BaTiO3 (barium metatitanate) in I4/m / GGA-PBEsol / theoretical energy gap 2.73 eV [experiment: BaTiO3 (tetragonal perovskite): band gap 3.2 eV (approximate value)]
ordered ZrTa0.5Nb0.5Ge in Immm, (001) biaxial strain, ε = +2.4% / BEEF-vdW / theoretical energy gap 0.00 eV